At the transition-state theory on r²SCAN+rVV10 level, a lone Cu adatom on Cu(100) precovered with 0.25 ML of S (remark: not checked against measurements; the added element's arrangement is assumed) shows a single-path hopping rate in the most favourable direction at 25 °C of 0.11 s⁻¹, a single-path hopping rate in the most favourable direction at 100 °C of 63 s⁻¹, a single-path hopping rate in the most favourable direction at 250 °C of 84000 s⁻¹ and a single-path hopping rate in the most favourable direction at 400 °C of 4.5e+06 s⁻¹. According to transition-state theory on PBEsol with r²SCAN+rVV10's prefactor, a H adatom on Ru(0001) (remark: the same calculation in r2SCAN+rVV10 missed its lab check on barriers; only a scale, as the barrier is under 3 kT) has a single-path hopping rate in the most favourable direction at 400 °C of 1.2e+12 s⁻¹.